Simulation summary

Task: estimate the r2SCAN meta-GGA result for VNiPt6 (P4/mmm).
Answer: formation energy -0.3 eV/atom